compound  space group  case  functional  remark  result  observed
monoclinic HfO2  #14  Ir at the Hf position, charge -1, atom: Hf with 7 O at 2.04 to 2.28 Å, 3.6 Å from the defect  HSE06 ΔSCF on r2SCAN geometries  such values missed their lab check, which had only other elements; the frozen core may make Hf's shifts 10 to 20% too large  Hf 4f core-level shift (CLS) referenced to the ideal bulk crystal -0.44 eV  -
Pb (332) surface  #225  unreconstructed (111) vicinal  LDA on rescaled PBEsol geometries  not checked against measurements  work function φ 4.0 eV  Pb (Fm-3m): work function 4.04 eV (approximate, photoelectric threshold)
(2×1)-reconstructed Si(100) surface with each dimer atom capped by one H  -  Zr atom (in C6H18N3Zr; bonded to 3 N, and to Si of the surface) of the adsorbed product of the step Si-H* + Zr(NMe2)4 → Si-Zr(NMe2)3* + HNMe2, surface coverage 0.85 nm⁻²  r2SCAN ΔSCF on r2SCAN+rVV10 geometries  not checked against measurements; the product may have lower forms; less sure for a transition metal in a compound  core-level Zr 3d5/2 binding-energy shift (relative to Zr bonded to 4 N in gaseous Zr(NMe2)4) -0.11 eV; initial-state part of the Zr 3d5/2 shift (relative to Zr bonded to 4 N in gaseous Zr(NMe2)4) 1.32 eV; final-state (screening) part of the Zr 3d5/2 shift (relative to Zr bonded to 4 N in gaseous Zr(NMe2)4) -1.43 eV  -
amorphous InGaZnO4  -  O atom (bonded to 1 In, 1 Ga and 1 Zn; to 2 In, 1 Ga and 1 Zn without the defect; 2.86 Å from the defect) at interstitial H (charge -1; as H on metal; nearest metals In at 1.9 Å, In at 2.0 Å, Zn at 3.3 Å, Zn at 3.3 Å and Ga at 3.3 Å)  DFT-r2SCAN  not checked against measurements; a learned potential made the glass; usually not the lowest form at this charge; without the cell's charged background, about 0.2 eV higher per unit of positive charge; with the core hole its sign may differ  initial-state contribution to the O 1s binding energy shift from the average over O atoms in the defect-free film -0.91 eV; change in the atom's initial-state O 1s binding energy on introducing the defect -0.47 eV  -
isolated system of one neutral magnesium atom and one neutral phosphorus atom  -  lowest potential curve found, separated-atom asymptote set to zero  scalar-relativistic ωB97M-V  not checked against measurements  pair interaction energy at an interatomic distance of 0.125 Å 9281.0 eV; pair interaction energy at an interatomic distance of 0.15 Å 6841.7 eV; pair interaction energy at an interatomic distance of 0.2 Å 4028.1 eV; pair interaction energy at an interatomic distance of 0.25 Å 2534.5 eV; pair interaction energy at an interatomic distance of 0.3 Å 1687.7 eV; pair interaction energy at an interatomic distance of 0.35 Å 1185.2 eV  -
La atom dissolved interstitially in amorphous InGaZnO4  -  charge q = +3, average of all cells  r2SCAN+rVV10 on r2SCAN geometries  not checked against measurements; a learned potential made the glass; a lower path may be missing  ΔE‡ for 10 Å migration from the lowest-energy site 3.76 eV  -
rutile-based superlattice of TiO2 and SnO2 layered parallel to the (100) plane  -  layers alternately 5 and 1 cation planes thick, unstressed cell, SG P2/m  r2SCAN+rVV10  not checked against measurements; the rutile cell can't hold a distortion that may lower it  mean distance between titanium and its coordinating neighbours 1.960 Å; shortest Ti bond length 1.950 Å; effective coordination number (ECoN) of Ti 6; largest titanium shift from the ideal position 0.09 Å; mean distance between tin and its coordinating neighbours 2.037 Å; shortest Sn bond length 2.021 Å  -
gas-phase reaction BEtCl2 → BCl2 + Et  -  -  ωB97M-V//PBE0-D3(BJ)  not checked against measurements  bond strength as the dissociation enthalpy at T = 298 K 437.3 kJ/mol; ΔG (298 K, 1 bar) 382 kJ/mol; ΔG (500 K, 1 bar) 343 kJ/mol; ΔG (700 K, 1 bar) 305 kJ/mol  -
Y-doped monoclinic Hf0.5Zr0.5O2 (P21/c) with Y on 6.25% of cation sites and charge-compensating vacancies on 1.56% of O sites  -  film constrained in plane to the (001) net of the polar phase, biaxially strained by -1%, own lowest-energy orientation, alloy modeled by one Hf15Zr15Y2O63 SQS  HSE06 on r2SCAN+rVV10 geometries  not checked against measurements  relative energy with respect to the ferroelectric Pca2_1 film -39.8 meV per formula unit  -
PtAl  #198  isolated [100] wire in vacuum, 1.2 nm in diameter,, 38 atoms per unit cell, composition Al19Pt19, T = 300 K, transport along the wire axis  PBEsol + non-self-consistent spin-orbit coupling on rescaled r2SCAN geometries  not checked against measurements  ballistic conductance 3.21 G₀; G_ballistic/A 0.221 ×10¹⁵ S/m²; ballistic conductance per unit area relative to bulk 1.12; σ/σ_bulk in the constant relaxation time approximation with τ = τ_bulk 0.488  -
isolated system of one neutral zinc atom and one neutral krypton atom  -  lowest state found, impact parameter b = 0, vs. Ecm  scalar-relativistic LDA  not checked against measurements  turning-point distance for a collision energy of 1000 eV 0.595 Å; turning-point distance for a collision energy of 3000 eV 0.4134 Å  -
substitutional As on the N site at the 180° domain wall lying in the (21-30) plane of wurtzite AlN  -  IDB* model, kink interval 2½ cells, step mechanism: kink motion, charge: 0, wall area per defect: 82 Å²  PBEsol on r2SCAN+rVV10 geometries  not checked against measurements  defect energy offset between the two domains, magnitude 0.000 eV  -
rutile TiO2  P42/mnm  Cu on Ti's site, charge 0, spin 3/2, about C1 symmetry, nucleus: O with 2 Ti at 1.88 to 1.93 Å and 1 Cu at 1.99 Å, 1.99 Å from the atom with the most spin, mean of 3 alike  DFT-HSE06  a lower, rearranged state exists  isotropic part of the ¹⁷O hyperfine tensor -17.7 MHz; b(¹⁷O) in A∥ = a + 2b -8.29 MHz; ¹⁷O quadrupole coupling constant -3.86 MHz; nuclear quadrupole coupling asymmetry η 0.72; Voronoi spin population of the atom 0.147 electrons; PAW-sphere s spin population of the atom 0.007 electrons  -
Cl⁻ + Mo(NH2)⁺ ion-pair channel of gas-phase MoCl(NH2) under electron impact  -  -  ωB97M-V//ωB97X-D3(BJ)  not checked against measurements  0 K thermochemical limit for the reaction 7.61 eV  -
amorphous indium-zinc oxide (1:2 In:Zn)  -  Zn atom (bonded to 4 O; 3.87 Å from the defect) at an O vacancy holding one H (charge -1; as H on metal; the missing O was bonded to 4 In; nearest metals In at 1.9 Å, In at 2.2 Å, In at 2.3 Å, In at 2.7 Å and Zn at 2.9 Å)  DFT-r2SCAN  not checked against measurements; a learned potential made the glass; it may ionize in a larger cell; metals trap two of the electrons, and in HSE06 such forms are almost never as stable as charge +1; without the cell's charged background, about 0.2 eV higher per unit of positive charge; with the core hole its sign may differ  initial-state contribution to the Zn 1s binding energy shift from the average over Zn atoms in the defect-free film -0.21 eV; change in the atom's initial-state Zn 1s binding energy on introducing the defect -0.08 eV  -
fluorite CeO2  -  interstitial C atom  DFT-HSE06  a lower state may be missing; this method missed its lab check on levels  PL band width W(300 K) for hole capture by the +3 state 0.65 eV  -
gaseous [Zn(tBu)2]2  -  -  PBE0-D3(BJ)  -  electric dipole moment 0.00 D; HOMO energy level -6.08 eV; computed HOMO-LUMO separation 5.31 eV; zero-point vibrational correction 1266.0 kJ/mol; S⦵(298 K) 728 J/(mol K); harmonic frequency of the strongest IR band 2984 cm^-1  -
gas-phase reaction AlHCl2 → AlHCl + Cl  -  -  a collision-limit estimate on ωB97M(2)//PBE0-D3(BJ)  not checked against measurements  upper-limit estimate of log10(k∞ / s⁻¹) at T = 200 °C -37.4; upper-limit estimate of log10(k∞ / s⁻¹) at T = 300 °C -28.0; upper-limit estimate of log10(k∞ / s⁻¹) at T = 400 °C -21.3  -
gas-phase dissociative electron attachment e⁻ + In(OMe)3 → In(OMe)2 + OCH3⁻  -  -  PBE0-D3(BJ)//ωB97X-D3(BJ)  not checked against measurements  0 K thermochemical limit for the reaction 1.19 eV  -
As substituting for one Mo atom 4.0 Å beneath the stepped Mo(321) surface  -  -  BEEF-vdW on rescaled rev-vdW-DF2 geometries  the same calculation in rev-vdW-DF2 missed its lab check on pure metals  energy change on replacing one molybdenum atom with arsenic drawn from gaseous AsH3 less 3/2 H2, the removed atom going to solid molybdenum -0.19 eV  -
amorphous indium-gallium oxide (1:5 In:Ga)  -  Ga atom (bonded to 4 O at 1.84 to 1.88 Å) (the lower in coupling of 2 such), quenched sample no. 1, free of defects  DFT-r2SCAN  such values missed their lab check; a learned potential made the glass  NQCC C_Q for Ga-71 13.1 MHz; asymmetry parameter of the nuclear quadrupole interaction 0.52  -
polar orthorhombic (Pca21) Hf0.5Zr0.5O2 with Sc on 6.25% of the cation sites and compensating vacancies on 1.56% of the O sites  -  (001)-oriented film, ε = -1% (biaxial), one Hf15Zr15Sc2O63 special quasirandom structure, monodomain, x1 along the long cell axis, x3 along P referenced to fluorite  DFT-PBEsol  not checked against measurements  piezoelectric constant e33 -0.96 C/m2; piezoelectric constant e31 -0.88 C/m2; piezoelectric constant e32 -1.44 C/m2; piezoelectric constant e15 -0.09 C/m2; piezoelectric constant e24 0.78 C/m2  -
amorphous indium gallium zinc oxide with an atomic ratio of In:Ga:Zn = 2:3:1  -  In atom (neighbours O at 2.08, 2.08, 2.20, 2.23, 2.29 and 2.50 Å; nearest metal Ga at 3.03 Å; 3.99 Å from the defect) at interstitial H (charge 0; as H on metal; nearest metals Zn at 1.8 Å, Ga at 2.2 Å, In at 2.5 Å, Ga at 3.2 Å and Ga at 3.4 Å)  DFT-r2SCAN  a learned potential made the glass; the structure isn't a minimum in HSE06; this method's Ga and In couplings were 30 to 70% too small in two measured radicals; the isotropic part lacks core polarization; this form is never the stable one in HSE06  ¹¹⁵In hyperfine tensor average (Axx + Ayy + Azz)/3 -39.6 MHz; A_min(¹¹⁵In) (hyperfine principal value of smallest magnitude) -30.1 MHz; ¹¹⁵In hyperfine coupling tensor principal component (intermediate in magnitude) -43.8 MHz; principal ¹¹⁵In hyperfine coupling constant of greatest magnitude -44.8 MHz  -
adsorbed BCl3 on the NH-terminated TiN(111) surface, with NH groups occupying all of the next N positions  -  1.08 intact molecules per nm²  r2SCAN+rVV10  an idealized termination  deformation energy of the substrate 1.57 eV; energy cost of distorting the adsorbate from its free geometry to its adsorbed geometry 2.52 eV; adsorbate-surface interaction energy E_int at the adsorbed geometry -5.11 eV; nonlocal dispersion contribution to the adsorption energy -0.41 eV; ΔZPVE upon adsorption 0.02 eV; highest harmonic wavenumber of the adsorbate 852 cm^-1  -
4H-SiC  #186  interstitial O atom paired with O at the C position, 4H polytype, charge +1, spin 1/2, on the hexagonal site of C, about Cs symmetry, nucleus: C with 4 Si at 1.87 to 1.89 Å, 1.89 Å from the atom with the most spin  PBEsol on HSE06 geometries  this charge is never the stable one  carbon-13 contact hyperfine coupling 27.0 MHz; b(¹³C) (where A∥ = a + 2b) 5.26 MHz; Voronoi spin population of the atom 0.066 electrons  -
gaseous GaMe3(OMe2)⁻  -  doublet, in loosely held pieces, anion of: (dimethyl ether)trimethylgallium  ωB97X-D3(BJ)  the ion is at best metastable  smallest Ga–C separation 2.037 Å; gallium–oxygen distance 4.865 Å  -
the reaction CH3C(C)(CH2)NH2* → CH3C(C)CH2* + NH2* on Mo/N-terminated β-Mo2N(001)  -  -  harmonic transition-state theory on optB88-vdW//rev-vdW-DF2  the same calculation in rev-vdW-DF2 missed its lab check on barriers  log₁₀ of the forward rate constant kf (s⁻¹) at 200 °C 5.4; log₁₀ of the forward rate constant kf (s⁻¹) at 300 °C 7.0; log₁₀ of the forward rate constant kf (s⁻¹) at 400 °C 8.2; log10 kb (s⁻¹ per site, unit coverages) at 300 °C 0.8  -
Ba3Ge5  #63  structure optimized with r2SCAN, axes chosen so that c > a > b  LAK + Boltzmann transport with a constant mean free path  the same calculation in r2SCAN missed its lab check; a component's sign depends on the scattering that is assumed  ordinary RH (B ∥ a, B → 0, 295 K) 3.82 ×10⁻¹⁰ m³/C; ordinary RH (B ∥ b, B → 0, 295 K) 4.76 ×10⁻¹⁰ m³/C; ordinary weak-field Hall coefficient at 295 K with the field along the c axis (negative for electron-like carriers) -2.50 ×10⁻¹⁰ m³/C; orientation-averaged normal Hall coefficient at 295 K (low field, negative for n-type conduction) 2.03 ×10⁻¹⁰ m³/C  -
cleavage of the AlH–NiPr2 bond in gas-phase AlH(NiPr2)  -  -  PBE0-D3(BJ)//ωB97X-D3(BJ)  not checked against measurements  BDE(0 K) 2.46 eV  -
adsorbed BH3 on clean Pnma NiSi(010), with b the shortest cell edge  -  0.89 intact molecules per nm²  r2SCAN+rVV10  the thin slab distorts; the surface is metastable, as it has a lower form  shortest B-Ni bond length between adsorbate and surface 2.12 Å; shortest B-Si bond length between adsorbate and surface 2.05 Å; shortest H-Ni bond length between adsorbate and surface 1.75 Å; largest B-H bond length change upon adsorption 0.124 Å  -
NaTl-type LiAl  -  -  DFT-PBEsol  not checked against measurements  specific Sharvin conductance, (001) plane 0.244 ×10¹⁵ S/m²; specific Sharvin conductance, (110) plane 0.244 ×10¹⁵ S/m²; specific Sharvin conductance, (111) plane 0.238 ×10¹⁵ S/m²; average Sharvin conductance per unit area over all plane orientations 0.243 ×10¹⁵ S/m²  -
CH3CCH adspecies on the Si termination of TaSi2(10-12)  -  -  detailed balance with unit sticking on optB88-vdW//rev-vdW-DF2  the same calculation in rev-vdW-DF2 missed its lab check on binding energies  log10 of the desorption rate constant in s⁻¹ at 200 °C -7.6; log10 of the desorption rate constant in s⁻¹ at 300 °C -3.2; log10 of the desorption rate constant in s⁻¹ at 400 °C -0.1  -